At the DFT-HSE06 level, LuZnPO [R-3m] (+2.4% uniaxial deformation along [0001], cell otherwise fixed) shows a calculated Eg of 1.6 eV.
According to DFT (LDA), cubic FeF3 [Pm-3m] (+−+− spin arrangement) has an electronic DOS in a window of about ±0.4 eV centered on the Fermi energy of 0.478 states/eV per atom, a highest spin moment of any atom of 3.557 μ_B and an energy relative to the FM-initialized state of -27.27 meV per Fe atom. As measured, FeF3 (pyrochlore, Fd-3m) has an ordered moment of 3.32 μB (for Fe, neutron diffraction).
According to DFT-PBEsol, ScHfN [P-6m2] (at 7.5 gigapascals) has a volume per atom of 14 Å³/atom.
According to DFT-PBEsol, Mg3Y4Sn [R-3m] has a volume per atom of 26 Å³/atom.